formula; case; theory; remark; E_mix (reference: Al2TeSe and Al2SSe sheets of the same type) [meV/atom]
Al6TeS2Se3; sheet; PBEsol; doubtful: the cell and its end members may not have kept one structure; -10.57